Calculated properties

PBE+D3(BJ) predicts that I at a substitutional site (I(Te)) in t-Te (1 in 27) has a unit cell dimension a of 4.291 angstrom, a lattice parameter c of 6.094 angstrom, an average distance from the dopant site to its 2 nearest neighbors of 3.101 angstrom and a per-atom volume change ΔV/V0 of -0.404 %. DFT-PBE predicts that a Ga-on-Ge substitution (Ga(Ge)) (next to 1 C) in Ge3Si2C (Cm) (1 in 18) (remark: doubtful: it includes the strain energy of another functional's geometry) has a substitution energy of -0.31 eV. DFT-PBE predicts that the (001) surface of BaNi2As2 (C2/m) (11.9 Å film) has an average nearest-neighbour interatomic distance of 2.516 angstrom, a film thickness t from the outermost nuclear positions of 10.81 angstrom and a min. internuclear distance of 2.282 angstrom. DFT-PBEsol predicts that Y6TaNbO14 (C2/m) has a theoretical density of 6.014 g/cm^3, an average nearest-neighbour interatomic distance of 2.084 angstrom, a unit cell dimension a of 10.42 angstrom, a b-axis lattice constant of 7.349 angstrom, a lattice parameter c of 7.435 angstrom and a cell angle beta (conventional cell) of 90.02 deg. DFT (LDA) gives MgInAl10 (C2/m) (remark: doubtful: it includes the strain energy of another functional's geometry) an alloy formation enthalpy from the P2/m parent compounds InAl5 and MgAl5 of -10.55 meV/atom. DFT (LDA) predicts that a P-on-O substitution (P(O)) (next to 1 Si) in sillimanite (Al2SiO5) (1 in 20) has a net spin magnetic moment per cell of 1 μB and a highest spin moment of any atom of 0.728 μB. DFT-PBEsol predicts that an atomically thin sheet of TaMo3S8 has a highest Γ-point phonon frequency of the simulation cell of 428.6 1/cm. GW (G0W0 from PBE) gives rhombohedral LiNbO3 (R3c) a calculated electronic band gap of 5.02 eV. Experimentally, it has an optical gap of 3.8 eV (single crystal, approximate, absorption edge at 330 nm). AM05 predicts that a neutral Si antisite on the Ge site (Si(Ge)) (next to 1 Ge, 4 Si and 5 W) in WGeSi (Fmm2) (27-atom cell, from the pure elements) (remark: doubtful: it includes the strain energy of another functional's geometry) has an E_f of -0.60 eV. DFT (LDA) gives a neutral N vacancy (next to 6 In) in YAl2In2N5 (R3m) (40-atom cell) a mean outward relaxation of the nearest neighbours around the defect of -0.004 angstrom and a maximum host-atom displacement of 0.026 angstrom. vdW-DF-cx predicts that a Cd-on-In substitution (Cd(In)) (next to 4 As) in In2GaPAs2 (P3m1) (1 in 8) has a calculated E_gap (HOMO-LUMO) of 0.000 eV. PET-OMat-S (machine-learned potential) predicts that a Pb-on-Ga substitution (Pb(Ga)) in GaAlSbBi (P3m1) (under +0.75% of biaxial strain in the (0001) plane (on the ordered crystal's own axes), 1 in 9) has a substitution energy of 0.66 eV. DFT-PBEsol predicts that the (10-10) surface of NaLi2H3 (P-3m1) (5.3 Å film) has an ionization energy of 4.58 eV. WC predicts that ordered Mg0.25Zn0.75Se (P-43m) has a heat of formation of -0.79 eV atom⁻¹. PET-OMAD-S (machine-learned potential) gives the (11-20) surface of wurtzite CdTe (9.2 Å film) a surface energy per unit area of 0.22 J/m². PBE+D3 gives an atomically thin sheet of MgSnO2I2 (Pmm2) (1 layer) a density of electronic states g(E) within roughly 0.2 eV on either side of the Fermi level of 0.403 states/eV per atom. DFT (r2SCAN) gives a Sn-on-Al substitution (Sn(Al)) (site 2 of 4) in InAl2Sb3 (P1) (1 in 8) a unit cell dimension a of 4.505 angstrom, a b-axis lattice constant of 7.733 angstrom, a lattice parameter c of 11.86 angstrom, an average distance from the dopant site to its 4 nearest neighbors of 2.890 angstrom and a per-atom volume change ΔV/V0 of 2.399 %. DFT-PBE gives the neutral C self-interstitial (C(i)) in Ge2SiC (P3m1) (36-atom cell) a maximum host-atom displacement of 0.693 angstrom. DFT-PBE predicts that a sheet of YCI has an E_vac − EF of 4.43 eV. DFT-PBEsol predicts that the (11-20) surface of Mo3CrN4 (P-6m2) (4.2 Å film) (remark: doubtful) has an average nearest-neighbour interatomic distance of 2.003 angstrom, a film thickness t from the outermost nuclear positions of 2.729 angstrom and a min. internuclear distance of 1.882 angstrom. SevenNet-l3i5 (machine-learned potential) predicts that an atomically thin sheet of CdI2-type PtSe2 (1 layer) (remark: doubtful: it includes the strain energy of another functional's geometry) has a heat of formation of -0.39 eV atom⁻¹. MACE-MPA-0+D3(BJ) (machine-learned potential) predicts that the neutral N vacancy (V(N)) (site 3 of 4) in Ge2SiN4 (R3m) (28-atom cell, from the pure elements) has an E_f of 3.96 eV. optB88-vdW predicts that a neutral Bi antisite on the Sn site (Bi(Sn)) in SnBiSbTe4 (R3m) (28-atom cell, from the pure elements) (remark: doubtful: it includes the strain energy of another functional's geometry) has an E_f of 0.69 eV. DFT-PBEsol gives a N-on-C substitution (N(C)) (next to 2 Si and 2 Sn) in Sn4Si4C5Ge3 (Pm) (1 in 10) a density of electronic states g(E) within roughly 0.4 eV on either side of the Fermi level of 0.167 states/eV per atom. DFT (LDA) predicts that YNi5 (P6/mmm) has a net spin moment of 0.13 Bohr magnetons per atom. DFT-PBEsol gives a neutral I antisite on the Bi site (I(Bi)) in AgBiAsI (R3m) (28-atom cell, from the pure elements) (remark: doubtful: it includes the strain energy of another functional's geometry) an E_f of 0.12 eV. HSE06@PBE predicts that a N-on-O substitution (N(O)) (site 1 of 3) in Ta2O5 (Cmmm) (1 in 20) (remark: doubtful) has a calculated width of the largest electronic gap close to EF of 2.101 eV. In experiments on undoped Ta2O5 (phase not stated), the band gap is 4.0 eV (approximate). r2SCAN+D4 gives the neutral N vacancy (V(N)) in cubic GaN (32-atom cell) (remark: doubtful) a net spin magnetic moment per cell of 0.333 μB and a highest spin moment of any atom of 0.009 μB. DFT (r2SCAN) gives Sr2BrCl2I (P-6m2) (remark: doubtful: the cell and its end members may not have kept one structure) an alloy formation enthalpy from the P-6m2 parent compounds Sr2Br3I and Sr2Cl3I of -0.535 meV/atom. rev-vdW-DF2 gives an atomically thin sheet of 2H-WSSe (1 layer) a mh* (harmonic average over directions) of 0.475 mₑ. DFT-PBEsol gives a neutral H interstitial defect (H(i)) in Cd5HgS5Se (P31m) (36-atom cell, from the pure elements) an E_f of 1.15 eV. r2SCAN+rVV10 gives an atomically thin sheet of Ge2Sc2Se5 (P-3m1) (2 layers) a CBM depth below vacuum of 4.92 eV.